First-principles data

## zinc-blende InP (F-43m), Cd on In's site next to Cd on In's site, charge -1, spin 1/2, about C2v symmetry
r2SCAN on HSE06 geometries results
remark: probably depends on the cell's size
total spin population on the Cd atoms: 0.05 electrons
total spin population on the In atoms: 0.02 electrons
total spin population on the P atoms: 0.93 electrons